According to r2SCAN+rVV10, KPuSn2Cl8 (P-1) has an energy above the hull (EAH) of 65 meV/atom, an E_coh of 3.62 eV/atom, a mass per unit volume of 3.66 g/cm^3 and a formation energy E_f calculated with spin–orbit coupling (SOC) of -1.767 eV/atom.